Simulation summary

SnPt2S2Se4 (C2/m); rVV10; enthalpy of formation: -0.42 eV atom⁻¹
BiSc5 (Cmmm, #65); r2SCAN; enthalpy of formation: -0.26 eV atom⁻¹
GaIn6AsP2Sb4 (Cm, #8); PBEsol; enthalpy of formation: -0.10 eV atom⁻¹
Cd4SeSTe2 (Pm, #6); LDA (remark: doubtful: it includes the strain energy of another functional's geometry); enthalpy of formation: -0.42 eV atom⁻¹
Ni2HfAs2 (P-3m1, #164); PBEsol; enthalpy of formation: -0.60 eV atom⁻¹
Nb2Te3 (P2_1/m, #11); PET-OMAD-S (machine-learned potential); enthalpy of formation: -0.46 eV atom⁻¹
AgGe2As3 (Cc, #9); SevenNet-0 (machine-learned potential); enthalpy of formation: 0.00 eV atom⁻¹
Sc2SbSe (Pnma, #62); r²SCAN+rVV10; enthalpy of formation: -1.53 eV atom⁻¹
Rh4Mn4ZrHf3Ge4 (P-43m, #215); SevenNet-l3i5 (machine-learned potential); enthalpy of formation: -0.50 eV atom⁻¹
SnSiS3 (R3c); r²SCAN+rVV10 (remark: doubtful); enthalpy of formation: -0.50 eV atom⁻¹
Zn5MgSe6 (P-62m, #189); SevenNet-0 (machine-learned potential) (remark: doubtful: it relaxed to a cell whose proportions differ from the given one's by over 8%); enthalpy of formation: -0.67 eV atom⁻¹
TiIn2Se3 (P2_1/m, #11); rev-vdW-DF2; enthalpy of formation: -0.73 eV atom⁻¹
ordered W3Se0.5S1.5 (Amm2, #38); PET-OMat-S (machine-learned potential) (remark: doubtful: it includes the strain energy of another functional's geometry); enthalpy of formation: 0.02 eV atom⁻¹
Ga4Rh4ZrHf3Mg4 (P-43m, #215); MS0; enthalpy of formation: -0.59 eV atom⁻¹
Sn2BaO3 (Cmcm, #63); vdW-DF2; enthalpy of formation: -2.10 eV atom⁻¹
MoNbTiS6, ultrathin sheet; SCAN; enthalpy of formation: -1.11 eV atom⁻¹